Simulation summary

* NbSi2 (space group P6_222), Rh_{i} diffusion: r2SCAN meta-GGA m_Rh at the TS 0 μ_B, defect relaxation volume in the saddle-point configuration 19.4 Å3, minimum Rh-Si distance at the transition state 2.19 Å, minimum Rh-Nb distance at the transition state 2.58 Å